Calculated properties

| compound | space group | case | theory | remark | substitution energy [eV] |
|---|---|---|---|---|---|
| ordered Sn₀.₅Ge₀.₅ | P3m1, no. 156 | As_Ge (site 2 of 3), substituted fraction x = 1/12 | PET-OMat-S (machine-learned potential) | - | 0.10 |
| Heusler AlMn₂V | Fm3̄m, no. 225 | Ga_Al, substituted fraction x = 1/8 | DFT (PBEsol) | doubtful | 0.21 |
| GaIn₅PAs₅ | P3m1, no. 156 | Ge_As (site 2 of 5), substituted fraction x = 1/15 | DFT (PBEsol) | - | 1.14 |
| silver aluminum selenide | I2₁2₁2₁, no. 24 | Pb_Ag, doped at 1 in 8, biaxially strained by -1.5% in the (100) plane | PBE+D3(BJ) | doubtful: it includes the strain energy of another functional's geometry | 1.44 |
| ordered Mg₀.₂₅Zn₀.₇₅S₀.₇₅Se₀.₂₅ | R3m, no. 160 | Cu_Zn (next to 4 S), substituted fraction x = 1/12 | DFT (PBEsol) | - | 1.69 |
| WRbKCl₆ | F4̄3m, no. 216 | Bi_W, substituted fraction x = 1/4 | PET-OMat-S (machine-learned potential) | - | -0.88 |
| ZnPt₂La | P6₃/mmc, no. 194 | Al_Zn (site 1 of 3), substituted fraction x = 1/6 | DFT (PBEsol) | - | -0.71 |
| ordered GaTe₀.₅Se₀.₂₅S₀.₂₅ | P3m1, no. 156 | Ge_Ga (site 1 of 4), substituted fraction x = 1/16 | PET-OMAD-S (machine-learned potential) | doubtful: it includes the strain energy of another functional's geometry | 0.99 |
| ordered InGa₀.₅Al₀.₅O₃ | P6̄m2, no. 187 | Sn_In, substituted fraction x = 1/6 | DFT (PBE) | doubtful: it includes the strain energy of another functional's geometry | 1.11 |
| GaCaGe | P6₃/mmc, no. 194 | As_Ge, substituted fraction x = 1/12 | DFT (PBEsol) | - | -0.06 |
| ordered Hf₀.₅Zr₀.₅H₂ | Imma, no. 74 | Ti_Zr (site 2 of 2), substituted fraction x = 1/4 | r²SCAN+rVV10 | - | 0.42 |
| ordered GaP₀.₂₅As₀.₅Sb₀.₂₅ | P3m1, no. 156 | C_P, substituted fraction x = 1/4 | PBE+D3 | doubtful: it includes the strain energy of another functional's geometry | 2.74 |
| MoTaS₂Se₂ | P3m1, no. 156 | P_S (next to 3 Mo), doped at 1 in 8, biaxially strained by -1.5% in the (0001) plane | PBE+D3(BJ) | - | 1.77 |
| ordered In₀.₅Ga₀.₅Te | R3̄m, no. 166 | Zn_In, substituted fraction x = 1/7 | r2SCAN meta-GGA | doubtful: it includes the strain energy of another functional's geometry | 0.26 |
| Sn₂CuAuNi₄ | R3̄m, no. 166 | Li_Ni (next to 3 Au, 1 Cu, 6 Ni and 4 Sn), substituted fraction x = 1/16 | r2SCAN meta-GGA | doubtful: it includes the strain energy of another functional's geometry | -0.73 |
| rhenium nitride tetrachloride | I4, no. 79 | Mo_Re, substituted fraction x = 1/4 | rev-vdW-DF2 | - | -0.02 |
| chalcopyrite lithium indium telluride | - | Ga_In, substituted fraction x = 1/8 | DFT (PBEsol) | - | 0.02 |
| Sb2SSeI2 | Pmn21 | Si substituting for Sb (3-fold site), 1 in 8 | SevenNet-0 (machine-learned potential) | doubtful: it includes the strain energy of another functional's geometry | 0.34 |
| In₃As₂Sb | Pm, no. 6 | Ge_Sb (site 1 of 2), substituted fraction x = 1/4 | DFT (PBE) | - | 0.69 |
| Ca₃CTe | Pm3̄m, no. 221 | I_Te, substituted fraction x = 1/7 | MACE-MPA-0 (machine-learned potential) | - | 1.35 |
| Zr₄HfC₂N₃ | Cm, no. 8 | P_C (next to 2 Hf and 4 Zr), substituted fraction x = 1/6 | r2SCAN meta-GGA | - | 1.36 |
| InSc₂YN₄ | I4/mmm, no. 139 | Ga_Sc, substituted fraction x = 1/8 | DFT-LDA | doubtful: it includes the strain energy of another functional's geometry | 4.48 |
| RbMo3Te3 | P63/m | Cs substituting for Rb, 1 in 4 | WC | doubtful: it includes the strain energy of another functional's geometry | -0.14 |
| SnSi₅C₆ | P3m1, no. 156 | Sb_Sn, substituted fraction x = 1/4 | SCAN | doubtful: it includes the strain energy of another functional's geometry | 1.63 |